Calculated properties

Within DFT (PBE), LiC2 (#191) is found to have a theoretical density of 2.53 g/cm^3, a formation energy ΔEcp relative to the most competing phases of 188 meV/atom, a cohesive energy Ec of 5.59 eV/atom and a density of states at the Fermi energy of 0.08 per eV per atom.
Within r2SCAN meta-GGA, LaTh2SbO4 (#123) is found to have a theoretical density of 8.63 g/cm^3, a formation energy ΔEcp relative to the most competing phases of 99 meV/atom and a cohesive energy Ec of 7.15 eV/atom.
Within r2SCAN meta-GGA, Li3SiBO5 (Pna21) is found to have a theoretical density of 2.72 g/cm^3 and a cohesive energy Ec of 5.61 eV/atom.
LaPdSb (P63mc) was studied in r²SCAN+rVV10, where its theoretical density equals 8.09 g/cm^3, its formation energy ΔEcp relative to the most competing phases equals -104 meV/atom, its cohesive energy Ec equals 5.09 eV/atom and its density of states at the Fermi energy equals 0.13 per eV per atom.